Simulation summary

Q: What does HSE06-D3(BJ) on r2SCAN+rVV10 geometries give for two WSSe layers stacked halfway between AbA BcB and AbA CaC, the top one S-W-Se and the bottom one Se-W-S from below (under +2% biaxial strain, stacking listed bottom to top, anions in uppercase) (remark: not checked against measurements; sensitive to the layer spacing, which this method didn't relax)?
A: The energy relative to AbA BcB stacking is 29.01 meV per unit cell.